r2SCAN+rVV10 gives one Au atom on free-standing monolayer 1H-WSe2 with one W vacancy (at the transition state for passing through) a height relative to the layer mid-plane (negative below) of 0.37 Å, a Bader charge on the Au atom of -0.02 e, a μ_Au (Hirshfeld) of 0.06 μ_B, a net spin moment of 1 μ_B, a shortest gold–selenium distance of 2.53 Å and a shortest gold–tungsten distance of 2.91 Å. r2SCAN+rVV10 gives one palladium atom on an unsupported 1H-phase MoSe2 monolayer with one selenium vacancy on the upper side (at the first-order saddle point of the penetration path) a height relative to the layer mid-plane (negative below) of 0.37 Å, a Bader charge on the Pd atom of -0.21 e, a μ_Pd (Hirshfeld) of 0.00 μ_B, a net spin moment of 0 μ_B, a shortest palladium–molybdenum distance of 2.34 Å and a shortest palladium–selenium distance of 2.43 Å. r2SCAN+rVV10 predicts that one Li atom on free-standing monolayer 1H-MoTe2 with O in place of one Te of the upper face (where it lands from below) (remark: this method missed its lab check) has a height relative to the layer mid-plane (negative below) of -3.43 Å. r2SCAN+rVV10 predicts that one bismuth atom on free-standing monolayer 1H-MoS2 with a vacancy of one molybdenum and three of its sulfur neighbours (cut from the upper face) (at the first-order saddle point of the penetration path) has a height relative to the layer mid-plane (negative below) of -1.08 Å, a Bader charge on the Bi atom of 0.69 e, a μ_Bi (Hirshfeld) of 0.10 μ_B, a net spin moment of 1 μ_B, a shortest bismuth–sulfur distance of 2.54 Å and a shortest bismuth–molybdenum distance of 2.80 Å. r2SCAN+rVV10 gives Ti single atom + V_Se(top) in free-standing GaSe monolayer (where the adatom comes to rest after approaching the upper face) (remark: this method missed its lab check) a height relative to the layer mid-plane (negative below) of 2.79 Å. r2SCAN+rVV10 predicts that Hf single atom + V_Se(top) in free-standing InSe monolayer (where the adatom comes to rest after approaching the upper face) (remark: this method missed its lab check; the atom pulls one of the sheet's from its place) has a height relative to the layer mid-plane (negative below) of 3.14 Å. r2SCAN+rVV10 gives one cadmium atom on an unsupported 1H-phase WSe2 monolayer with one selenium vacancy on the upper side (adatom site after deposition from below) (remark: this method missed its lab check) a height relative to the layer mid-plane (negative below) of -4.68 Å. r2SCAN+rVV10 predicts that single Bi atom on S-deficient freestanding monolayer 1T-ZrS2, one S atom removed from the top surface (at the first-order saddle point of the penetration path) has a height relative to the layer mid-plane (negative below) of -1.48 Å, a Bader charge on the Bi atom of -0.07 e, a μ_Bi (Hirshfeld) of 0.02 μ_B, a net spin moment of 1 μ_B, a shortest bismuth–sulfur distance of 2.69 Å and a shortest bismuth–zirconium distance of 3.00 Å. r2SCAN+rVV10 predicts that single Fe atom on free-standing monolayer 1H-MoS2 with one S of the top layer substituted by O (where the adatom comes to rest after approaching the upper face) (remark: this method missed its lab check) has a height relative to the layer mid-plane (negative below) of 2.44 Å. r2SCAN+rVV10 gives one Ni atom on free-standing monolayer 1H-MoTe2 with one Te vacancy in the upper face (at the transition state for passing through) a height relative to the layer mid-plane (negative below) of -0.10 Å, a Bader charge on the Ni atom of -0.25 e, a μ_Ni (Hirshfeld) of 0.00 μ_B, a net spin moment of 0 μ_B, a shortest nickel–molybdenum distance of 2.35 Å and a shortest nickel–tellurium distance of 2.61 Å. r2SCAN+rVV10 gives single Ti atom on free-standing monolayer 1H-MoTe2 with one Te of the top layer substituted by O (where the adatom comes to rest after approaching the upper face) (remark: this method missed its lab check) a height relative to the layer mid-plane (negative below) of 1.15 Å. r2SCAN+rVV10 gives one Mg atom on free-standing monolayer 1H-MoTe2 with one Te vacancy in the upper face (where it lands from above) (remark: this method missed its lab check) a height relative to the layer mid-plane (negative below) of 1.90 Å. r2SCAN+rVV10 gives one Pt atom on free-standing monolayer 1T-PtSe2 with one Pt vacancy (adatom site after deposition from below) (remark: this method missed its lab check) a height relative to the layer mid-plane (negative below) of -1.43 Å. r2SCAN+rVV10 gives one Ta atom on free-standing monolayer GaS with one S vacancy in the upper face (at its deepest site) a height relative to the layer mid-plane (negative below) of 0.11 Å, a Bader charge on the Ta atom of 0.80 e, a μ_Ta (Hirshfeld) of 0.57 μ_B, a net spin moment of 1 μ_B, a shortest tantalum–gallium distance of 2.50 Å and a shortest tantalum–sulfur distance of 2.68 Å. r2SCAN+rVV10 gives one Cr atom on free-standing monolayer 1T-TiS2 with one S vacancy in the upper face (at the transition state for passing through) a height relative to the layer mid-plane (negative below) of 0.07 Å, a Bader charge on the Cr atom of 0.98 e, a μ_Cr (Hirshfeld) of 2.74 μ_B, a net spin moment of 0 μ_B, a shortest chromium–sulfur distance of 2.30 Å and a shortest chromium–titanium distance of 2.53 Å. r2SCAN+rVV10 gives single Ag atom on S-deficient freestanding monolayer 1T-ZrS2, one S atom removed from the top surface (where the adatom comes to rest after approaching the upper face) (remark: this method missed its lab check) a height relative to the layer mid-plane (negative below) of 1.75 Å.